Computed values

Compound, System, Theory, Remark, Result
Ti diffusion along the Σ19 (331)[1-10] symmetric tilt grain boundary in fcc Al, -, RPBE, the same calculation in r2SCAN missed its lab check, "activation energy including any defect formation (along [1-10]) 1.11 eV; activation energy including any defect formation (along [11-6]) 1.45 eV; activation energy in the easiest direction minus the bulk's -0.95 eV; activation energy in the easiest direction minus the bulk's, plus the segregation energy -0.98 eV"
the reaction Si3H8* → SiH3SiH2SiH2* + H* on Si-terminated tetragonal MoSi2(112) precovered with 6.5 Br per nm², 1.24 nm² cell, optB88-vdW//rev-vdW-DF2, "the same calculation in rev-vdW-DF2 missed its lab check on clean surfaces' barriers; the layer has a lower arrangement that the search missed; the surface itself rearranges; the layer rearranges into a higher form than its reference, and a lower one may exist", energy of the transition state relative to the gas-phase reactant 0.57 eV
"P42/nmc tetragonal HfO₂:(La,H), La on 6.25% of cation sites, H on 3.12% of anion sites", "fully relaxed, single Hf₃₀La₂O₆₂H₂ SQS", r2SCAN+rVV10, "the tetragonal cell is distorted, and is tetragonal only on average", effective coordination number of La 7.8; mean bond length of La 2.430 Å; effective coordination number of Hf 6.7; mean bond length of Hf 2.135 Å; effective coordination number of O 3.3; mean bond length of O 2.146 Å
reaction Ni(CH2CHCH2)2(g) + 17/2 O2(g) → Ni(s) + 6 CO2(g) + 5 H2O(g), -, optB88-vdW//rev-vdW-DF2, "this method missed its lab check, putting depositions too far uphill", electronic reaction energy -36.58 eV; reaction free energy with each gas at 1 bar (200 °C) -37.02 eV; reaction free energy with each gas at 1 bar (300 °C) -37.17 eV; reaction free energy with each gas at 1 bar (400 °C) -37.33 eV
the reaction SiI3N(CH3)2* → SiI2N(CH3)2* + I* on Si-terminated ZrSi2(021) (axes c < a < b), -, harmonic transition-state theory on optB88-vdW//rev-vdW-DF2, the same calculation in rev-vdW-DF2 missed its lab check on barriers, "log10 of the forward rate constant in s⁻¹ (200 °C) 12.3; log10 of the forward rate constant in s⁻¹ (300 °C) 12.3; log10 of the forward rate constant in s⁻¹ (400 °C) 12.3; log10 of the backward rate constant in s⁻¹ (300 °C, per site at unit coverages) -1.0; log10 of the reaction probability per collision from the gas (300 °C) 0.0"
adsorbed CH₃CHO on Al-terminated NiAl(100), -, r2SCAN+rVV10//rev-vdW-DF2, the same calculation in rev-vdW-DF2 missed its lab check on binding energies, harmonic free energy of adsorption at 10 Pa (200 °C) -1.30 eV; harmonic free energy of adsorption at 10 Pa (300 °C) -1.02 eV; harmonic free energy of adsorption at 10 Pa (400 °C) -0.75 eV
cyclo-C(O)CCH₂CHCHCHCHCH adsorbed on Rh(100), -, rev-vdW-DF2, -, net Bader charge on the adsorbate -0.72 e; work function change on adsorption (one adsorbate per 1.16 nm²) -0.73 eV; highest harmonic wavenumber of the adsorbate 3045 cm-1
pristine Cu(100), "ordered monolayer of C6H6O (R-OH → RO* + ½ H2, R = phenyl)", rev-vdW-DF2, "not checked against measurements; a small difference, which magnifies errors", "reaction energy per added molecule (on going from 3.94 to 4.51 per nm², negative if favourable) -0.3 eV; reaction energy per added molecule (on going from 4.51 to 5.26 per nm², negative if favourable) -0.3 eV"
"rutile GeO₂, clean (110) surface", "ordered monolayer of the amine C12H27N (R-NH2 → RNH2*, R = dodecyl), molecular coverage 3.74 nm⁻², 2 per periodic cell", optB88-vdW on rev-vdW-DF2 geometries, not checked against measurements; sensitive to the slab's thickness, "reaction energy per molecule (from the uncoated surface and the gas, negative if favourable) -2.88 eV"
diamond-cubic Ge, "bismuth-phosphorus pair (Bi(Ge)–P(Ge)), at the measured lattice, charge +1, spin 1/2, about Cs symmetry, nucleus: Bi with 3 Ge at 2.70 Å and 1 P at 2.76 Å, part of the defect, 2.76 Å from the atom with the most spin", HSE06, this charge is never the stable one; the isotropic part lacks core polarization, principal ²⁰⁹Bi hyperfine value (smallest in size) 7309 MHz; principal ²⁰⁹Bi hyperfine value (middle in size) 7327 MHz; principal ²⁰⁹Bi hyperfine value (largest in size) 7616 MHz
Si dangling bond (backed by three Si) with B in place of the Si near the interface of SiO2 on Si0.75Ge0.25(001) strained to Si, 0.8 angstroms inside the Si₀.₇₅Ge₀.₂₅ from interface 2, HSE06, one site in one model; this method missed its lab check, isotropic B-11 hyperfine coupling of the atom with the most spin (charge state -1) 49.4 MHz
Ga-Zn-O in the amorphous phase (Ga:Zn at. ratio 5:1), "O atom (bonded to 2 Ga and 1 Zn; 2.92 Å from the defect) at an O vacancy holding one H (charge +1; as H on metal; the missing O was bonded to 3 Ga; nearest metals Ga at 1.7 Å, Ga at 2.7 Å, Ga at 2.8 Å, Ga at 3.1 Å and Ga at 3.4 Å)", r2SCAN, "such values missed their lab check; a learned potential made the glass; the sign means little, as η is near 1", quadrupole coupling C_Q of ¹⁷O 5.45 MHz; field-gradient asymmetry η 0.95